beta-SrCN₂ by DFT-r2SCAN -> modulus of rigidity 13 GPa, Young's modulus 36 GPa
rhombohedral LiVI₃ [R3c] by DFT-PBE -> E_form -0.70 eV/atom